Calculated properties

At the r²SCAN level, EuZr4S5 (P63/mmc) (remark: the magnetic order is undecided) shows a magnetization M of 0.70 μB per atom.

According to r2SCAN+rVV10, silver telluride (P212121) has a magnetization M of 0.00 μB per atom.

According to r2SCAN+rVV10, Cs2MgI2Cl4 (P4/mmm) has a magnetization M of 0.00 μB per atom.

At the r²SCAN level, BaAuGe3 (I4mm) shows a magnetization M of 0.00 μB per atom.

According to PBE, GeSb4Te4 (P-3m1) has a magnetization M of 0.00 μB per atom.

According to r2SCAN+U, HgCdCoWO6 (P1) has a magnetization M of 0.00 μB per atom.

At the r²SCAN level, Cu2GaBS4 (I-4) shows a magnetization M of 0.00 μB per atom.

At the HSEsol level, BaBeGe2Te6 (P1) shows a magnetization M of 0.00 μB per atom.

At the r2SCAN+U level, Sr2NiReO6 (I4/m) (remark: the magnetic order is undecided) shows a magnetization M of 0.30 μB per atom.

According to r2SCAN+rVV10, LiEuCl3 (R3c) has a magnetization M of 1.40 μB per atom.

At the r²SCAN level, BaPdHgPb2 (P4/nmm) shows a magnetization M of 0.00 μB per atom.

At the r2SCAN+rVV10 level, iron orthogermanate (Fd-3m) shows a magnetization M of 1.14 μB per atom.

According to r²SCAN, CsRbPtP2 (Cmcm) has a magnetization M of 0.00 μB per atom.

At the r²SCAN level, KFeNiAs2 (P4/nmm) shows a magnetization M of 0.00 μB per atom.

At the r²SCAN level, chromium monogermanide (Amm2) shows a magnetization M of 0.00 μB per atom.

According to HSE06, Ba2LaRuO6 (R-3) has a magnetization M of 0.00 μB per atom.